Computed values

RPBE at r²SCAN's lattice gives the N-vacancy pair (NP–VGa) in zinc-blende gallium phosphide (F-43m, #216) (-3 charge state, C_3v configuration) a mean distance from N to 3 Ga neighbours (for the defect's N, 64-site cell, one k-point) of 1.930 Å.